{"compound": "YNbO₄ (yttrium niobate)", "space_group": "F4̄3m", "method": "HSE", "remark": "without LO-TO splitting", "top optical phonon [cm-1]": 975, "observed": "YNbO4 (M fergusonite (monoclinic), C2/c): highest zone-centre phonon 832 cm⁻¹ (Raman-active modes only, Raman spectroscopy)"}